DFT results

With HSE06, we obtain for the Ti–Li complex (TiGa–LiGa) in beta-Ga2O3 (charge 0, spin 1/2, on the Ga site with 4 O at a mean 1.84 Å and the Ga site with 6 O at a mean 2.00 Å, about C1 symmetry, nucleus: Ga with 4 O at 1.82 to 1.89 Å, 1.89 Å from the atom with the most spin) (remark: the isotropic part lacks core polarization) a principal ⁶⁹Ga hyperfine value (smallest in size) of -79.1 MHz, a principal ⁶⁹Ga hyperfine value (middle in size) of -82.0 MHz and a principal ⁶⁹Ga hyperfine value (largest in size) of -84.2 MHz.
Calculations on the Zn–Mg complex (ZnGa–MgGa) in wurtzite GaN (charge 0, spin 1, about Cs symmetry, nucleus: Ga with 4 N at 1.92 to 1.95 Å, 1.92 Å from the atom with the most spin, mean of 2 alike) with HSE06 (remark: probably depends on the cell's size; the isotropic part lacks core polarization) yield a principal ⁶⁹Ga hyperfine value (smallest in size) of -52.5 MHz, a principal ⁶⁹Ga hyperfine value (middle in size) of -52.9 MHz and a principal ⁶⁹Ga hyperfine value (largest in size) of -54.0 MHz.
Calculations on Ga on Al's site next to a vacancy of N in wurtzite AlN (P63mc) (charge -2, spin 1/2, about Cs symmetry, nucleus: Ga with 3 N at 2.03 to 2.06 Å, part of the defect, 2.75 Å from the atom with the most spin) with HSE06 (remark: the isotropic part lacks core polarization) yield a principal ⁶⁹Ga hyperfine value (smallest in size) of -56.3 MHz, a principal ⁶⁹Ga hyperfine value (middle in size) of -67.8 MHz and a principal ⁶⁹Ga hyperfine value (largest in size) of -89.3 MHz.